Calculations on FeCoPCl (Pmm2) with DFT-LDA yield a volume of 14.8 Å^3/atom. With MACE-MPA-0 (machine-learned potential), we obtain for Y3ScO6 (R-3) a ΔH_f of -3.71 eV/atom. Calculations on VZrS2Se2 (P-3m1) (at 1 GPa) with rev-vdW-DF2 yield a relative volume change of -2.825 %. With r²SCAN, we obtain for orthorhombic Ti12CO3N2 (Cmm2, #35) (under an applied pressure of 10 GPa) an a of 6.892 Å, a lattice parameter b of 6.899 Å, a unit-cell parameter c of 8.946 Å, a theoretical density of 5.172 g/cm^3, an average nearest-neighbour interatomic distance of 2.029 Å and a minimum distance from Ti to its nearest neighbors of 2.007 Å. With r²SCAN+D3(BJ)-ATM, we obtain for monoclinic C10H4Cl2N4Te4 (P21/c, #14) a volume of 16.0 Å^3/atom. Calculations on trigonal TaSn3S7Te (P3m1, #156) with rev-vdW-DF2 yield a volume of 22.4 Å^3/atom. Calculations on Li2MgNi3H9 (P-3m1) with GGA-PBEsol yield a volume of 6.8 Å^3/atom. Calculations on elpasolite Cs2KGaF6 with PET-OMat-S (machine-learned potential) yield a polycrystalline longitudinal elastic wave velocity v_l of 3.562 km s⁻¹, an aggregate shear-wave velocity V_S of 1.968 km s⁻¹ and a Debye temperature Θ_D from the average sound velocity of 243.9 K.